First-principles data

amorphous InGaZnO4 (a-InGaZnO4), O atom (neighbours Ga at 1.80 Å (which has 4 O), Zn at 1.86 Å (4 O), In at 2.18 Å (6 O); 2.37 Å from the defect) at interstitial H (charge 0; as H on metal; nearest metals Zn at 1.9 Å, In at 2.7 Å, Ga at 2.9 Å, Ga at 3.2 Å and In at 3.2 Å); LAK on r2SCAN geometries (remark: a learned potential made the glass; the structure isn't a minimum in HSE06; this form is never the stable one in HSE06); isotropic ¹⁷O hyperfine constant a_iso -46.3 MHz; oxygen-17 principal hyperfine parameter A of smallest magnitude -21.4 MHz; intermediate-magnitude principal value of the ¹⁷O hyperfine tensor -21.7 MHz; ¹⁷O HFC tensor principal value of greatest magnitude -95.6 MHz